Calculated properties

Sr3Mg2Cu2As4 (space group P-3m1) was studied in LDA+SOC (remark: doubtful: the gap is so narrow that the bands may be inverted), where its mh* (harmonic average over directions) equals 0.108 m_e. Within DFT (r2SCAN), L12 NbRu3 (space group Pm-3m) (-1% uniaxial strain along [001]) is found to have a V/N of 14.5 Å3/atom. orthorhombic CaCoAuGe2 (space group F222, orthorhombic) was studied in DFT-PBEsol, where its net spin moment equals 0.26 μ_B/atom. K6O2Te (space group P-31m) was studied in SevenNet-l3i5 (machine-learned potential) (remark: without LO-TO splitting), where its highest-frequency Γ mode without LO–TO splitting equals 296 cm-1. Within DFT (r2SCAN), GaAl2PAs2 (space group I-4m2) (remark: without LO-TO splitting) is found to have a highest-frequency Γ mode without LO–TO splitting of 423 cm-1. Within hybrid DFT (HSE06), Hg2Cd4SeTe5 (space group P3m1) is found to have a ΔHf of -0.51 eV atom⁻¹. orthorhombic Sc4As3S (space group Cmmm, orthorhombic) was studied in DFT (LDA), where its DOS within ~0.2 eV of EF equals 0.235 states/eV per atom. orthorhombic Cs3RbBr4 (space group Cmmm, orthorhombic) (+2% [001] uniaxial strain) was studied in DFT-PBEsol, where its strain-induced change in total energy equals 0.599 meV/atom and its stress along the uniaxial loading direction (positive for tension) equals 0.216 GPa. Cs6OTeS (space group P3m1) was studied in DFT (r2SCAN), where its V/N equals 40.1 Å3/atom. Within hybrid DFT (HSE06), orthorhombic K2PtAs2 (space group Cmcm, orthorhombic) is found to have a ΔHf of -0.62 eV atom⁻¹. Within DFT (r2SCAN), tetragonal Nb4CuGa (space group I422, tetragonal) is found to have a V/N of 16.5 Å3/atom. HfScAu8Zn2 (space group P-1) was studied in PET-OMat-S (machine-learned potential), where its VRH shear modulus G equals 31.65 GPa, its VRH-averaged elastic modulus E equals 87.25 GPa, its highest Γ-point phonon frequency of the simulation cell equals 219.9 cm-1, its energy relative to the composition-weighted average of HfAu4Zn and ScAu4Zn in their C2/m forms equals -0.801 meV/atom, its Poisson's ratio (Voigt–Reuss–Hill average) equals 0.379 and its polycrystalline longitudinal elastic wave velocity vl equals 3.293 km/s. tetragonal Ba2Y2LiAg3 (space group I4mm, tetragonal) was studied in DFT (r2SCAN), where its V/N equals 29.0 Å3/atom. Within DFT (r2SCAN), tetragonal NaK2Br3 (space group I4/mmm, tetragonal) (using the NaK2Cl3 cell parameters) (remark: without LO-TO splitting) is found to have a highest-frequency Γ mode without LO–TO splitting of 195 cm-1. Within DFT-PBEsol, triclinic Mg4Cd2TeSe5 (space group P1, triclinic) (-2% [001] uniaxial strain) is found to have a low-frequency dielectric constant of 8.4. Within hybrid DFT (HSE06), orthorhombic Sc2Ti2SiGe (space group Imma, orthorhombic) is found to have a calculated VBM–CBM gap of 0.00 eV. trigonal HfTi2NbN4 (space group P3m1, trigonal) was studied in MACE-MPA-0 (machine-learned potential), where its VRH shear modulus G equals 168.5 GPa, its VRH-averaged elastic modulus E equals 420.3 GPa, its C11 equals 562.0 GPa, its C12 equals 173.1 GPa, its C13 equals 143.2 GPa and its C33 equals 467.4 GPa. Within sX-LDA, NiAs-type baria (space group P63/mmc, hexagonal) (biaxially strained by -2% in the (11-20) plane) is found to have a calculated direct band gap of 3.508 eV, a strain-induced change in total energy of 7.974 meV/atom and a half-trace of the in-plane stress tensor (compression negative) of -3.029 GPa. As measured, unstrained BaO (NaCl type, Fm-3m) has a smallest direct gap of 3.98 eV (single crystal, 2 K, direct gap at X point). Within SevenNet-l3i5 (machine-learned potential), monoclinic Al2TeSSe (space group Cc, monoclinic) is found to have a lowest Γ-point phonon frequency excluding acoustic modes (imaginary reported as negative) of 46.87 cm-1. Within PET-MAD-S 1.6 (machine-learned potential), Ge5SiN8 (space group R-3m) is found to have a bulk modulus B of 244 GPa. Within DFT (r2SCAN), rhombohedral Ga5N2As3 (space group R3m, rhombohedral) is found to have a V/N of 17.9 Å3/atom. Within DFT (LDA), tetragonal La2Mn2O3S2 (space group I4/mmm, tetragonal) is found to have a net spin moment of 0.00 μ_B/atom. rhombohedral AgInSeTe (space group R3m, rhombohedral) was studied in PET-OMat-S (machine-learned potential), where its ΔHf equals -0.31 eV atom⁻¹. Within PET-OMat-S (machine-learned potential), rhombohedral RbK2YI6 (space group R-3, rhombohedral) is found to have a ΘD (elastic) of 109.9 K. Within DFT-PBEsol, hexagonal SiSn (space group P-6m2, hexagonal) (remark: doubtful: the gap is so narrow that the bands may be crossed or inverted) is found to have a calculated VBM–CBM gap of 0.07 eV. Within PET-OMat-S+D3(BJ) (machine-learned potential), CdGa4P4Se (space group R3m) is found to have a VRH shear modulus G of 21.66 GPa, a VRH-averaged elastic modulus E of 59.19 GPa, a C11 of 127.7 GPa, a C12 of 47.15 GPa, a C13 of 40.71 GPa and a C33 of 151.5 GPa. cubic In4PBi3 (space group P-43m, cubic) (using the In4AsBi3 cell parameters) was studied in DFT (r2SCAN), where its lowest Γ-point phonon frequency excluding acoustic modes (imaginary reported as negative) equals 31.75 cm-1. Within PET-OMat-S (machine-learned potential), cubic LaZnCu4 (space group F-43m, cubic) is found to have a bulk modulus B of 90 GPa. orthorhombic Zr2TaNbGe2 (space group Immm, orthorhombic) was studied in DFT-PBEsol, where its lowest Γ-point phonon frequency excluding acoustic modes (imaginary reported as negative) equals 114.9 cm-1. NaBeAs (space group P4/nmm) was studied in DFT-PBEsol, where its ΔHf equals -0.38 eV atom⁻¹. half-Heusler HfPdSn (space group F-43m) (-1.2% biaxial strain in the (111) plane) was studied in DFT (r2SCAN), where its strain-induced change in total energy equals 5.083 meV/atom and its half-trace of the in-plane stress tensor (compression negative) equals -3.256 GPa. Within B3LYP, Ge4S2SeTe (space group Cm) (at 1.5 GPa) is found to have a calculated VBM–CBM gap of 0.89 eV.